DFT results

crystal	space group	system	theory	result
Pt3Se2Te4	Cm	(010) surface, 6.0 Å film	GGA-PBE	average DOS within approximately ±0.2 eV of the Fermi level 0.483 states/eV per atom
ScInAlAs3	P3m1, No. 156	neutral As interstitial (As_{i}), 24-atom cell	PW91	average DOS within approximately ±0.4 eV of the Fermi level 0.228 states/eV per atom
TiNiSi2	Pmmn	neutral Ti vacancy, 32-atom cell, from the pure elements	GGA-PBEsol	ΔE_f 1.79 eV
MnP-type PdGe	Pnma, No. 62	(010) surface plane, 3.6 Å film	GGA-PBEsol	mean distance to the closest neighbouring atom 2.502 Å; slab thickness between the outermost nuclei 2.699 Å; minimum atomic pair distance r_min 2.502 Å